Computed values

compound & symmetry & case & functional & remark & result \\
\hline
orthorhombic YBiTiO₅ & Pnma & - & HSE06+D3 & - & volume 14 Å³/atom \\
LiScNiSi & F-43m & (111) surface, no spin & r2SCAN meta-GGA & may be polar & surface energy 1.5 J/m2 \\
tetragonal V₁₁ReSi₄ & I4̄2m & spin-orbit: if heavy & Eliashberg theory (on r²SCAN's linear response, with PBEsol's spin-orbit correction) & - & coherence length without defects in r2SCAN, with any correction for spin-orbit coupling 5 nm; spread of the superconducting gap over the Fermi surface in r2SCAN, with any correction for spin-orbit coupling 28 %; product of λ and the phonons' mean square energy in r2SCAN, with any correction for spin-orbit coupling 858 meV² \\
cubic TiTa₆MnFe₈Sb₈ & F4̄3m & - & r2SCAN meta-GGA & - & bulk modulus 163 GPa \\
rhombohedral Ca₂FeTaO₆ & R3 & - & r²SCAN+U+rVV10 & - & bulk modulus 169 GPa \\
tetragonal Pb₅InTe₄ & I4/mmm & start: r²SCAN & G₀W₀@r²SCAN & - & lifetime of electrons at 2 eV by G0W0 11.0 fs; inelastic mean free path of electrons at 2 eV by G0W0 11.5 nm; lifetime of holes at 2 eV by G0W0 11.9 fs; inelastic mean free path of holes at 2 eV by G0W0 7.9 nm; inelastic mean free path of electrons at 5 eV by G0W0 2.1 nm \\
orthorhombic Fe₂Co₂AlB₄ & Immm & - & r2SCAN meta-GGA & - & density 6.52 g/cm³; cohesive energy 5.52 eV/atom; states at Fermi level 0.25 per eV per atom \\
cubic Zr₇TiN₈ & Fm3̄m & - & a learned potential, on a structure that the potential relaxed and DFT didn't & - & volume by a learned potential, on a structure that it relaxed and DFT didn't 11.57 Å³ per atom; formation energy by a learned potential, on a structure that it relaxed and DFT didn't -1.873 eV per atom; energy above rivals by a learned potential, on a structure that it relaxed and DFT didn't 24 meV per atom \\